Computed values

r2SCAN run on δ-YH2 (Fm-3m) finished: frequency of the highest optical mode at q = 0 neglecting LO–TO splitting = 1131 cm-1, wavenumber of the softest optical phonon = 924 cm-1, ν(H) for oscillation in unison with its own images = 1028 cm-1
LDA run on PdGa (P213) finished: calculated bandgap energy = 0.00 eV
HSE06 run on Ca2AsH (Cmcm) finished: net spin moment = 0.00 Bohr magnetons per atom
PBEsol, harmonic run on Zr-Os-Sn compound ZrOsSn (P6̄2m), element: Sn finished: Sn RMS thermal displacement per Cartesian direction at 298 K from PBEsol = 0.068 Å
r2SCAN run on scandium ruthenium telluride (Sc₆RuTe₂) (P6̄2m) finished: transport spin polarisation Pt (negative for minority spin) = 0.0 %, min. plasma freq. over all directions = 1.67 eV, plasma frequency maximized over polarization directions = 1.93 eV, resistivity scaling figure of merit ρ0 × λ = 30.6 10⁻¹⁶ Ω m², ρ0λ along the optimal transport axis = 24.8 10⁻¹⁶ Ω m², ρ × λ (worst-case axis) = 34.6 10⁻¹⁶ Ω m²
r2SCAN run on NaNbO₂F₂ (Pc) finished: cell volume per atom = 13.2 Å3/atom
PBEsol run on Ca-Au compound CaAu₂ (I4/mmm) finished: net spin moment = 0.00 Bohr magnetons per atom
r²SCAN+rVV10 run on Mg₂GePCl₅ (P3m1) finished: net spin moment = 0.00 Bohr magnetons per atom
HSE06 run on cesium tantalum sulfide (CsTaS₃) (P6₃/mmc) finished: calculated bandgap energy = 0.00 eV
Boltzmann equation in r²SCAN run on TbCuS2 (P21/c) finished: relative coherence contribution to the lattice thermal conductivity at 300 K (BTE, r2SCAN) = 12 %, r²SCAN-calculated mean κph at 300 K = 2.06 W m-1 K-1, anisotropy factor κ_lat(max)/κ_lat(min) at T = 300 K from the BTE with the r2SCAN meta-GGA = 1.23, lattice contribution to the thermal conductivity along the least conducting axis at 300 K, calculated by solving the BTE with the r²SCAN functional = 1.88 W m-1 K-1, average relative linewidth ⟨Γ/ω⟩ at 300 K from the r2SCAN phonon Boltzmann equation = 4.1 %
derived from G0W0@r²SCAN run on ThTe2 (Pnma), gap: G0W0, wavelength: 1064, thickness: 500 finished: calculated Eg^QP (G₀W₀) = 0.71 eV
r2SCAN run on Sc-Sn compound ScSn (I4₁/amd) finished: ΔHf = -0.65 eV atom⁻¹
r2SCAN run on hexagonal niobium diboride finished: phonon-limited electrical resistivity at 300 K in the lowest-resistivity direction = 9.90 micro-ohm cm, ρ_max/ρ_min over crystal directions = 1.01, r2SCAN electron-phonon resistivity at 77 K in the Ziman approximation = 0.94 micro-ohm cm, phonon-limited temperature coefficient of resistivity α (r2SCAN, 300 K) = 0.437 % per K, Drude mean free time of electrons at 300 K from the r2SCAN functional = 6.6 fs, r2SCAN plasma frequency = 8.66 eV
r²SCAN+rVV10 with independent particles and HSE06's gap run on Cs₂Si₂Se₅ (C2/c) finished: α at λ = 589 nm = 0.00 per μm
r2SCAN run on Th4Si3Te2 (P-6m2) finished: mass density = 8.57 g/cm³, energy relative to the most stable decomposition products = 65 meV/atom, cohesive energy = 5.70 eV atom⁻¹, D(EF) = 0.62 per eV per atom
HSE06+D3 run on Hg(NH₂)F (Pmma) finished: calculated lowest direct bandgap = 4.91 eV, mass density = 7.11 g/cm³, energy relative to the most stable decomposition products = 195 meV/atom